Simulation summary

r2SCAN shifted to the HSE06 gap predicts that Rb2TlAcF8 (P2/m) has a photon energy hν at the 1 per micron onset of direct absorption of 5.32 eV, a theoretical onset energy in excess of the band gap E_g of 0.19 eV, a photon energy hν at the 10 per micron onset of direct absorption of 5.77 eV, an α_direct at λ = 589 nm of 0.00 per μm and a theoretical maximum power conversion efficiency of a 0.5 μm thick solar cell from direct absorption of 0.0 %. r2SCAN shifted to the HSE06 gap gives fergusonite NbNdO4 (remark: 4f levels left out) a photon energy hν at the 1 per micron onset of direct absorption of 5.38 eV, a theoretical onset energy in excess of the band gap E_g of 0.09 eV, a photon energy hν at the 10 per micron onset of direct absorption of 5.77 eV, an α_direct at λ = 589 nm of 0.00 per μm and a theoretical maximum power conversion efficiency of a 0.5 μm thick solar cell from direct absorption of 0.0 %. r2SCAN shifted to the HSE06 gap predicts that CuZn(SeO3)2 (P21/c) has a photon energy hν at the 1 per micron onset of direct absorption of 3.48 eV, a theoretical onset energy in excess of the band gap E_g of 0.18 eV, a photon energy hν at the 10 per micron onset of direct absorption of 4.01 eV, an α_direct at λ = 589 nm of 0.00 per μm and a theoretical maximum power conversion efficiency of a 0.5 μm thick solar cell from direct absorption of 1.2 %. r2SCAN+rVV10 shifted to the HSE06 gap predicts that Cl3Pu (R-3, no. 148) has a photon energy hν at the 1 per micron onset of direct absorption of 3.59 eV, a theoretical onset energy in excess of the band gap E_g of 0.13 eV, a photon energy hν at the 10 per micron onset of direct absorption of 3.70 eV, an α_direct at λ = 589 nm of 0.00 per μm and a theoretical maximum power conversion efficiency of a 0.5 μm thick solar cell from direct absorption of 0.8 %. r2SCAN shifted to the HSE06 gap predicts that CuLiO8Pr4 (Cmmm, no. 65) (remark: 4f levels left out) has a photon energy hν at the 1 per micron onset of direct absorption of 3.01 eV, a theoretical onset energy in excess of the band gap E_g of 0.26 eV, a photon energy hν at the 10 per micron onset of direct absorption of 3.96 eV, an α_direct at λ = 589 nm of 0.00 per μm and a theoretical maximum power conversion efficiency of a 0.5 μm thick solar cell from direct absorption of 3.5 %. r2SCAN+rVV10 shifted to the HSE06 gap predicts that C9H12O8Zn (P-1) has a photon energy hν at the 1 per micron onset of direct absorption of 4.09 eV, a theoretical onset energy in excess of the band gap E_g of 0.48 eV, a photon energy hν at the 10 per micron onset of direct absorption of 4.16 eV, an α_direct at λ = 589 nm of 0.00 per μm and a theoretical maximum power conversion efficiency of a 0.5 μm thick solar cell from direct absorption of 0.3 %. r2SCAN+rVV10 shifted to the HSE06 gap predicts that BrClH2Rb4 (P2/m, no. 10) has a photon energy hν at the 1 per micron onset of direct absorption of 4.80 eV, a theoretical onset energy in excess of the band gap E_g of 0.40 eV, a photon energy hν at the 10 per micron onset of direct absorption of 5.01 eV, an α_direct at λ = 589 nm of 0.00 per μm and a theoretical maximum power conversion efficiency of a 0.5 μm thick solar cell from direct absorption of 0.0 %. r2SCAN+rVV10 shifted to the HSE06 gap predicts that As2Cl9Cs3 (P-3m1, no. 164) has a photon energy hν at the 1 per micron onset of direct absorption of 3.24 eV, a theoretical onset energy in excess of the band gap E_g of 0.04 eV, a photon energy hν at the 10 per micron onset of direct absorption of 3.52 eV, an α_direct at λ = 589 nm of 0.00 per μm and a theoretical maximum power conversion efficiency of a 0.5 μm thick solar cell from direct absorption of 2.5 %. r2SCAN shifted to the HSE06 gap gives NaO8Sb2Ta (Cmmm, no. 65) a photon energy hν at the 1 per micron onset of direct absorption of 4.10 eV, a theoretical onset energy in excess of the band gap E_g of 0.66 eV, a photon energy hν at the 10 per micron onset of direct absorption of 5.05 eV, an α_direct at λ = 589 nm of 0.00 per μm and a theoretical maximum power conversion efficiency of a 0.5 μm thick solar cell from direct absorption of 0.1 %. r2SCAN shifted to the HSE06 gap gives CdClK4O15V5 (P4, no. 75) a photon energy hν at the 1 per micron onset of direct absorption of 3.62 eV, a theoretical onset energy in excess of the band gap E_g of 0.08 eV, a photon energy hν at the 10 per micron onset of direct absorption of 4.05 eV, an α_direct at λ = 589 nm of 0.00 per μm and a theoretical maximum power conversion efficiency of a 0.5 μm thick solar cell from direct absorption of 0.8 %. r2SCAN+rVV10 shifted to the HSE06 gap predicts that BeNa2Te2 (Ibam, no. 72) has a photon energy hν at the 1 per micron onset of direct absorption of 3.29 eV, a theoretical onset energy in excess of the band gap E_g of 0.30 eV, a photon energy hν at the 10 per micron onset of direct absorption of 3.78 eV, an α_direct at λ = 589 nm of 0.00 per μm and a theoretical maximum power conversion efficiency of a 0.5 μm thick solar cell from direct absorption of 2.1 %. r2SCAN shifted to the HSE06 gap gives CsSr2GaO4 (Cmcm) a photon energy hν at the 1 per micron onset of direct absorption of 4.28 eV, a theoretical onset energy in excess of the band gap E_g of 0.33 eV, a photon energy hν at the 10 per micron onset of direct absorption of 5.42 eV, an α_direct at λ = 589 nm of 0.00 per μm and a theoretical maximum power conversion efficiency of a 0.5 μm thick solar cell from direct absorption of 0.0 %. r2SCAN shifted to the HSE06 gap gives CaGa2S4 (Cccm, no. 66) a photon energy hν at the 1 per micron onset of direct absorption of 4.51 eV, a theoretical onset energy in excess of the band gap E_g of 0.72 eV, a photon energy hν at the 10 per micron onset of direct absorption of 4.71 eV, an α_direct at λ = 589 nm of 0.00 per μm and a theoretical maximum power conversion efficiency of a 0.5 μm thick solar cell from direct absorption of 0.0 %. r2SCAN+rVV10 shifted to the HSE06 gap predicts that C2H8Br2N2Zn (Ima2) has a photon energy hν at the 1 per micron onset of direct absorption of 5.71 eV, a theoretical onset energy in excess of the band gap E_g of 0.16 eV, a photon energy hν at the 10 per micron onset of direct absorption of 6.13 eV, an α_direct at λ = 589 nm of 0.00 per μm and a theoretical maximum power conversion efficiency of a 0.5 μm thick solar cell from direct absorption of 0.0 %. r2SCAN+U+rVV10 shifted to the HSE06 gap gives C2H6FeO6 (P21/c) a photon energy hν at the 1 per micron onset of direct absorption of 4.04 eV, a theoretical onset energy in excess of the band gap E_g of 0.44 eV, a photon energy hν at the 10 per micron onset of direct absorption of 6.50 eV, an α_direct at λ = 589 nm of 0.00 per μm and a theoretical maximum power conversion efficiency of a 0.5 μm thick solar cell from direct absorption of 0.1 %. r2SCAN shifted to the HSE06 gap predicts that B3LaO10Sr4 (Cm, no. 8) has a photon energy hν at the 1 per micron onset of direct absorption of 6.53 eV, a theoretical onset energy in excess of the band gap E_g of 0.81 eV, a photon energy hν at the 10 per micron onset of direct absorption of 6.99 eV, an α_direct at λ = 589 nm of 0.00 per μm and a theoretical maximum power conversion efficiency of a 0.5 μm thick solar cell from direct absorption of 0.0 %.